{"compound": "V_O near the a-HfO2/a-InGaZn4O7 interface", "system": "distance from interface 1 into the amorphous HfO2: 0.2 Å", "method": "HSE06", "remark": "one site in one model; one charge is only metastable; includes a wider rearrangement of the stack; this method missed its lab check", "transition level above valence band of amorphous InGaZn4O7 (+1/0) [eV]": 3.78}
{"compound": "O vacancy decorated with 2 H atoms near the amorphous Al2O3/amorphous InGaZn4O7 interface", "system": "distance from interface 1 into the amorphous InGaZn4O7: 6.4 Å", "method": "HISS", "remark": "one site in one model; one charge is only metastable; the glass itself may hold the carrier; the passivant doesn't stay bonded at the defect; a nearby site is lower; a lower state of another sort isn't counted; includes a wider rearrangement of the stack; the same calculation in HSE06 missed its lab check", "transition level above valence band of amorphous InGaZn4O7 (+2/+1) [eV]": 4.34}